We ran r²SCAN on a neutral missing calcium atom (VCa) in Ca₂Pd₉Bi in No. 123 (cell size N_atoms = 24) and found that its mean outward shift of the defect site's first shell of neighbours is -0.096 Å and its largest shift of a host atom is 0.218 Å.

When a (100)-oriented surface of Ca₄PdIn in No. 15 (8.5 Å thick) is calculated with HSE, the work function is 2.52 eV.